Calculated properties

With r²SCAN+rVV10, we obtain for Ba2In2Sb3 (C2/m) a plasma frequency of 1.44 eV, an rms Fermi velocity ⟨v_F²⟩^(1/2) of 3.93 ×10⁵ m/s, a resistivity–mean free path product (ρλ) of 101 ×10⁻¹⁶ Ω m², an ωp,min of 0.71 eV, a max. plasma freq. of 1.97 eV and a ρλ product along the best axis of 61.3 ×10⁻¹⁶ Ω m².
With DFT-r2SCAN, we obtain for Lu₃Co (Pnma, orthorhombic) a plasma frequency of 1.78 eV, an rms Fermi velocity ⟨v_F²⟩^(1/2) of 1.70 ×10⁵ m/s, a resistivity–mean free path product (ρλ) of 29.5 ×10⁻¹⁶ Ω m², an ωp,min of 1.38 eV, a max. plasma freq. of 2.09 eV and a ρλ product along the best axis of 22.6 ×10⁻¹⁶ Ω m².
Calculations on Au₂ZrGe (P4/mmm, tetragonal) with DFT-r2SCAN yield a plasma frequency of 3.66 eV, an rms Fermi velocity ⟨v_F²⟩^(1/2) of 5.51 ×10⁵ m/s, a resistivity–mean free path product (ρλ) of 22.7 ×10⁻¹⁶ Ω m², an ωp,min of 3.01 eV, a max. plasma freq. of 3.95 eV and a ρλ product along the best axis of 18.7 ×10⁻¹⁶ Ω m².
Calculations on Ag₂TeSe₄ (Pbam, orthorhombic) with r²SCAN+rVV10 yield a plasma frequency of 2.85 eV, an rms Fermi velocity ⟨v_F²⟩^(1/2) of 3.82 ×10⁵ m/s, a resistivity–mean free path product (ρλ) of 26.3 ×10⁻¹⁶ Ω m², an ωp,min of 1.35 eV, a max. plasma freq. of 3.77 eV and a ρλ product along the best axis of 16.2 ×10⁻¹⁶ Ω m².
With DFT-r2SCAN, we obtain for SrRuAl₄ (Pmma, orthorhombic) a plasma frequency of 4.06 eV, an rms Fermi velocity ⟨v_F²⟩^(1/2) of 5.32 ×10⁵ m/s, a resistivity–mean free path product (ρλ) of 17.1 ×10⁻¹⁶ Ω m², an ωp,min of 2.28 eV, a max. plasma freq. of 5.04 eV and a ρλ product along the best axis of 11.4 ×10⁻¹⁶ Ω m².
Calculations on Co₅Ir₃ (C2/c, monoclinic) with DFT-r2SCAN yield a plasma frequency of 3.38 eV, an rms Fermi velocity ⟨v_F²⟩^(1/2) of 2.46 ×10⁵ m/s, a resistivity–mean free path product (ρλ) of 11.5 ×10⁻¹⁶ Ω m², an ωp,min of 2.97 eV, a max. plasma freq. of 3.95 eV and a ρλ product along the best axis of 8.40 ×10⁻¹⁶ Ω m².
Calculations on Ba₄IrSn (C2/c, monoclinic) with DFT-r2SCAN yield a plasma frequency of 1.61 eV, an rms Fermi velocity ⟨v_F²⟩^(1/2) of 3.16 ×10⁵ m/s, a resistivity–mean free path product (ρλ) of 67.2 ×10⁻¹⁶ Ω m², an ωp,min of 1.25 eV, a max. plasma freq. of 2.09 eV and a ρλ product along the best axis of 46.6 ×10⁻¹⁶ Ω m².
With r²SCAN+rVV10, we obtain for Y₅Te₅Se₂ (C2/m, monoclinic) a plasma frequency of 1.87 eV, an rms Fermi velocity ⟨v_F²⟩^(1/2) of 5.08 ×10⁵ m/s, a resistivity–mean free path product (ρλ) of 74.6 ×10⁻¹⁶ Ω m², an ωp,min of 0.96 eV, a max. plasma freq. of 2.72 eV and a ρλ product along the best axis of 36.1 ×10⁻¹⁶ Ω m².
With DFT-r2SCAN, we obtain for La₁₃Mg₂ (P1̄, triclinic) a plasma frequency of 2.02 eV, an rms Fermi velocity ⟨v_F²⟩^(1/2) of 2.14 ×10⁵ m/s, a resistivity–mean free path product (ρλ) of 27.9 ×10⁻¹⁶ Ω m², an ωp,min of 1.89 eV, a max. plasma freq. of 2.12 eV and a ρλ product along the best axis of 25.6 ×10⁻¹⁶ Ω m².
Calculations on SrAgTe₂S₄ (I4̄2m, tetragonal) with DFT-r2SCAN yield a plasma frequency of 2.83 eV, an rms Fermi velocity ⟨v_F²⟩^(1/2) of 5.72 ×10⁵ m/s, a resistivity–mean free path product (ρλ) of 36.3 ×10⁻¹⁶ Ω m², an ωp,min of 2.59 eV, a max. plasma freq. of 3.26 eV and a ρλ product along the best axis of 26.6 ×10⁻¹⁶ Ω m².
Calculations on La₂Zn₂In (P4/mbm, tetragonal) with DFT-r2SCAN yield a plasma frequency of 3.13 eV, an rms Fermi velocity ⟨v_F²⟩^(1/2) of 3.35 ×10⁵ m/s, a resistivity–mean free path product (ρλ) of 18.9 ×10⁻¹⁶ Ω m², an ωp,min of 2.93 eV, a max. plasma freq. of 3.22 eV and a ρλ product along the best axis of 18.8 ×10⁻¹⁶ Ω m².
Calculations on Ag2Pt2O7 (Fd-3m) with DFT-r2SCAN yield a plasma frequency of 1.56 eV, an rms Fermi velocity ⟨v_F²⟩^(1/2) of 2.08 ×10⁵ m/s, a resistivity–mean free path product (ρλ) of 46.0 ×10⁻¹⁶ Ω m² and a degree of transport spin polarisation of -65 %.
Calculations on NiRuAl2 (Fm-3m) with DFT-r2SCAN yield a plasma frequency of 4.88 eV, an rms Fermi velocity ⟨v_F²⟩^(1/2) of 5.28 ×10⁵ m/s and a resistivity–mean free path product (ρλ) of 13.5 ×10⁻¹⁶ Ω m².
Calculations on CaCuAgGa₂ (I4̄m2, tetragonal) with DFT-r2SCAN yield a plasma frequency of 6.37 eV, an rms Fermi velocity ⟨v_F²⟩^(1/2) of 8.05 ×10⁵ m/s, a resistivity–mean free path product (ρλ) of 10.2 ×10⁻¹⁶ Ω m², an ωp,min of 6.18 eV, a max. plasma freq. of 6.74 eV and a ρλ product along the best axis of 10.2 ×10⁻¹⁶ Ω m².
Calculations on ordered Zr₀.₂₅Ti₀.₇₅ (Pmmn, orthorhombic) with DFT-r2SCAN yield a plasma frequency of 3.27 eV, an rms Fermi velocity ⟨v_F²⟩^(1/2) of 2.90 ×10⁵ m/s, a resistivity–mean free path product (ρλ) of 14.5 ×10⁻¹⁶ Ω m², an ωp,min of 3.22 eV, a max. plasma freq. of 3.32 eV and a ρλ product along the best axis of 13.1 ×10⁻¹⁶ Ω m².
With DFT-r2SCAN, we obtain for YPdAl (Pnma, orthorhombic) a plasma frequency of 3.48 eV, an rms Fermi velocity ⟨v_F²⟩^(1/2) of 4.52 ×10⁵ m/s, a resistivity–mean free path product (ρλ) of 19.8 ×10⁻¹⁶ Ω m², an ωp,min of 2.77 eV, a max. plasma freq. of 3.93 eV and a ρλ product along the best axis of 16.7 ×10⁻¹⁶ Ω m².
With DFT-r2SCAN, we obtain for Nb₅B₂S₂ (Cmce, orthorhombic) a plasma frequency of 3.41 eV, an rms Fermi velocity ⟨v_F²⟩^(1/2) of 3.57 ×10⁵ m/s, a resistivity–mean free path product (ρλ) of 17.0 ×10⁻¹⁶ Ω m², an ωp,min of 2.51 eV, a max. plasma freq. of 4.03 eV and a ρλ product along the best axis of 12.8 ×10⁻¹⁶ Ω m².
With DFT-r2SCAN, we obtain for ordered Ta₀.₅Nb₀.₅Sb₂ (Cm, monoclinic) a plasma frequency of 1.30 eV, an rms Fermi velocity ⟨v_F²⟩^(1/2) of 3.58 ×10⁵ m/s, a resistivity–mean free path product (ρλ) of 111 ×10⁻¹⁶ Ω m², an ωp,min of 1.10 eV, a max. plasma freq. of 1.42 eV and a ρλ product along the best axis of 98.8 ×10⁻¹⁶ Ω m².
Calculations on YZr3 (P63/mmc) with DFT-r2SCAN yield a plasma frequency of 3.00 eV, an rms Fermi velocity ⟨v_F²⟩^(1/2) of 3.67 ×10⁵ m/s, a resistivity–mean free path product (ρλ) of 22.1 ×10⁻¹⁶ Ω m², an ωp,min of 2.01 eV, a max. plasma freq. of 3.39 eV and a ρλ product along the best axis of 17.6 ×10⁻¹⁶ Ω m².
Calculations on La₄MgGa₃ (P4/mmm, tetragonal) with DFT-r2SCAN yield a plasma frequency of 2.28 eV, an rms Fermi velocity ⟨v_F²⟩^(1/2) of 2.56 ×10⁵ m/s, a resistivity–mean free path product (ρλ) of 27.5 ×10⁻¹⁶ Ω m², an ωp,min of 2.10 eV, a max. plasma freq. of 2.60 eV and a ρλ product along the best axis of 22.1 ×10⁻¹⁶ Ω m².
With DFT-r2SCAN, we obtain for Ca4Ni2Zn3 (C2/m) a plasma frequency of 3.38 eV, an rms Fermi velocity ⟨v_F²⟩^(1/2) of 4.41 ×10⁵ m/s, a resistivity–mean free path product (ρλ) of 20.6 ×10⁻¹⁶ Ω m², an ωp,min of 2.77 eV, a max. plasma freq. of 3.83 eV and a ρλ product along the best axis of 17.5 ×10⁻¹⁶ Ω m².
Calculations on YScZn (P6₃/mmc, hexagonal) with DFT-r2SCAN yield a plasma frequency of 1.34 eV, an rms Fermi velocity ⟨v_F²⟩^(1/2) of 2.84 ×10⁵ m/s, a resistivity–mean free path product (ρλ) of 83.0 ×10⁻¹⁶ Ω m², an ωp,min of 1.19 eV, a max. plasma freq. of 1.59 eV and a ρλ product along the best axis of 59.5 ×10⁻¹⁶ Ω m².
With DFT-r2SCAN, we obtain for SrPd₃P₂ (C2/m, monoclinic) a plasma frequency of 3.19 eV, an rms Fermi velocity ⟨v_F²⟩^(1/2) of 3.98 ×10⁵ m/s, a resistivity–mean free path product (ρλ) of 20.5 ×10⁻¹⁶ Ω m², an ωp,min of 2.75 eV, a max. plasma freq. of 3.86 eV and a ρλ product along the best axis of 15.2 ×10⁻¹⁶ Ω m².
Calculations on BaIr₂AsP (I4mm, tetragonal) with DFT-r2SCAN yield a plasma frequency of 4.18 eV, an rms Fermi velocity ⟨v_F²⟩^(1/2) of 5.18 ×10⁵ m/s, a resistivity–mean free path product (ρλ) of 15.5 ×10⁻¹⁶ Ω m², an ωp,min of 4.16 eV, a max. plasma freq. of 4.19 eV and a ρλ product along the best axis of 15.5 ×10⁻¹⁶ Ω m².